Task: estimate the evGW0@r²SCAN result for MgIn2SnN4 (space group I-42m) (constrained to the MgGa2SnN4 lattice).
Answer: calculated band gap 1.89 eV